| crystal | space group | case | method | remark | result |
|---|---|---|---|---|---|
| zincochromite (zinc chromite) | - | (1 0 0) surface | r²SCAN+U | - | adsorption energy E_ads of H₂O on a surface metal or metalloid cation -1.45 eV; adsorption energy E_ads of NH₃ on a surface metal or metalloid cation -1.47 eV; adsorption energy difference (H₂O minus NH₃) at a metal or metalloid cation site 0.01 eV |
| CuBe2GaSe4 | I-4 | - | HSE06 | - | calculated E_gap 2.53 eV |
| orthorhombic Cu₃AsTe₄ | Pmn2₁ | - | r2SCAN | - | shear modulus μ 22 GPa; Young modulus 58 GPa |
| (0 0 1)-oriented tetragonal SrCu₉Sn₄ surface | I4/mcm | - | RPBE | - | adsorption energy of atomic hydrogen at the GGA-RPBE level -0.08 eV |
| orthorhombic bismuth antimonate | Pnna | ion: Cu, by: interstitial, directions: 1 | HSE06 (on a learned potential's structures, which DFT didn't relax again where its forces were small, with any size correction from that potential's own relaxations, and in HSE06's lattice) | here with no correction for the supercell's size | lowest barrier to long-range interstitial Cu migration with the HSE06 hybrid functional 0.605 eV |
| hexagonal PrAgGe | P6₃mc | - | r2SCAN | - | shear modulus μ 44 GPa; Young modulus 112 GPa |
| NiRh2Te2 | Ibam | (010) surface, no spin | r2SCAN | - | work function φ 4.53 eV |
| cubic MgZn₃S₄ | P4̄3m | - | r2SCAN | - | calculated density 3.57 g/cm^3; energy relative to competing phases 18 meV atom⁻¹; cohesion energy 3.37 eV/atom |
| (0001)-oriented rhombohedral InSn₆Te₈ surface | R3̄ | - | r²SCAN+rVV10 | - | surface energy 0.20 J/m² |
| hexagonal Er₂CBi | P6₃/mmc | - | r2SCAN | - | bulk modulus B_0 90 GPa |
| (011̄2)-oriented rhombohedral Zr₂Mn₃Ni surface | R3̄m | - | r2SCAN | - | surface energy 2.08 J/m² |
| (1 2 3)-oriented tetragonal copper magnesium tin sulfide surface | I4̄ | - | r2SCAN | may be polar | surface energy 0.59 J/m² |
| orthorhombic TlTaWO₆ | Ima2 | - | r²SCAN+rVV10 | - | E_form -2.48 eV/atom |
| Tl2CN2 | P-1 | - | the study of doping limits (r²SCAN+rVV10, against HSE06's band edges) | - | CBM energy minus n-type Fermi-level pinning energy 0.40 eV; p-type Fermi level limit above E_v 0.34 eV |
| tetragonal Cu₂GaBS₄ | I4̄ | - | an optimally tuned hybrid (PBE-based) | - | tuned amount of Fock exchange in the short range 24.3 %; spatial spread of the Wannier orbital on which the hybrid functional is tuned 4.40 Å² |
| (2 4 1)-oriented orthorhombic Cu₃NiO₆ surface | Cmmm | - | r2SCAN | perhaps lowered by a distortion | surface energy 1.01 J/m² |